Simulation summary

compound; symmetry; method; volume [Å³ per atom]
BiVSi2S2; P4mm; PBE; 17.8